Computed values

We ran r2SCAN+U on orthorhombic Rb3Np2O5F2 [Cmmm] and found that its mean Bader charge (Rb) is 0.86 e, its mean Bader charge (Np) is 2.63 e, its mean Bader charge (O) is -1.24 e and its mean Bader charge (F) is -0.83 e.

We ran r²SCAN on orthorhombic PtU2S4 [Fdd2] and found that its site moments (Pt) is -0.06 μB and its site moments (U) is 1.93 μB.

When tetragonal YSe2 [P4/nmm] is calculated with r²SCAN, the states at the Fermi level per eV per atom of its element (Y 4d) is 0.040 and the states at the Fermi level per eV per atom of its element (Se 4p) is 0.16.

When LiAg2YBr6 [R-3] is calculated with r2SCAN + spin-orbit coupling, the valence spin splitting is 0.00 meV, the valence spin splitting coefficient α is 0.00 eV Å, the conduction spin splitting is 0.00 meV and the conduction spin splitting coefficient α is 0.00 eV Å.

We ran r²SCAN on orthorhombic Pd4PtCu3 [Pmma] and found that its permittivity at 633 nm (ε1) is -12 and its permittivity at 633 nm (ε2) is 20.

When trigonal Si2Te3 [P-31m] is calculated with r2SCAN+rVV10, the mean Bader basin volume (Si) is 16.7 Å³ and the mean Bader basin volume (Te) is 36.0 Å³.

When tetragonal La8InBi5 [I-4] is calculated with r2SCAN+rVV10, the electrons per atom (filled shells, In 5p) is 2.3, the band centre from the Fermi level (filled shells, In 5p) is -0.98 eV, the electrons per atom (filled shells, Bi 6s) is 1.6, the band centre from the Fermi level (filled shells, Bi 6s) is -10.91 eV, the electrons per atom (filled shells, Bi 6p) is 3.6 and the band centre from the Fermi level (filled shells, Bi 6p) is -2.49 eV.

When monoclinic Sr3Pd2Ge4 [C2/m] is calculated with r²SCAN, the field gradient Vzz (Pd) is -7.73 ×10²¹ V/m², the field gradient's asymmetry (Pd) is 0.72, the quadrupole coupling size (Pd) is 123 MHz and the highest NQR line (Pd) is 34.2 MHz.